Computed values

gas-phase ion-pair formation e⁻ + Rh(MeCp)(CO) → Rh(CO)⁺ + MeCp⁻ + e⁻ by PBE0-D3(BJ)//ωB97X-D3(BJ) (remark: not checked against measurements; a ground state's spin is unsure) → thermochemical threshold energy at 0 K 9.15 eV
gas-phase dissociative ionization e⁻ + GeF4(NMe3) → GeF4 + NMe3⁺ + 2 e⁻ by ωB97M-V//ωB97X-D3(BJ) (remark: not checked against measurements) → thermochemical threshold energy at 0 K 8.72 eV